IrAgCuAl (space group F-43m, cubic), at the lattice parameters of IrPdCuAl
functional: r2SCAN+SOC
N(E) within ~0.2 eV of E_F: 0.323 states/eV per atom

Sr3GaO (space group Pm-3m)
functional: optB88-vdW
N(E) within ~0.2 eV of E_F: 1.006 states/eV per atom

Ta₃VC₂ (space group Pm, monoclinic)
functional: DFT-HSE06
N(E) within ~0.2 eV of E_F: 0.250 states/eV per atom

Cr₅Al₄Si (space group P4/mmm, tetragonal)
functional: DFT-PBEsol
N(E) within ~0.2 eV of E_F: 0.782 states/eV per atom
degree of spin polarisation around E_F: -2.67 %
Voigt–Reuss–Hill shear modulus: 90.55 GPa
polycrystalline Young's modulus (Hill): 224.1 GPa
second-order elastic constant C11: 219.2 GPa
second-order elastic constant C12: 114.3 GPa

CuGeTe (space group Pmn2₁, orthorhombic), at the lattice parameters of PdGeTe
functional: optPBE-vdW
N(E) within ~0.2 eV of E_F: 0.527 states/eV per atom

Ti3MoSi2 (space group Fmm2)
functional: DFT (LDA)
N(E) within ~0.2 eV of E_F: 0.786 states/eV per atom

Mn₂SnSe₄ (space group Cmmm, orthorhombic)
functional: DFT-PBEsol
N(E) within ~0.2 eV of E_F: 0.254 states/eV per atom
maximum atom-resolved spin moment: 4.107 μ_B

HfCuZn (space group P-6m2, hexagonal)
functional: DFT-r2SCAN
N(E) within ~0.2 eV of E_F: 0.708 states/eV per atom
mean Fermi velocity ⟨v_F⟩: 4.764 10⁵ m/s
ħω_p (directional average): 5.536 eV
in-plane Drude plasma frequency: 4.718 eV
free-carrier plasma energy in the c direction: 6.885 eV
bulk resistivity × MFP, directional mean: 8.520 10⁻¹⁶ Ω m²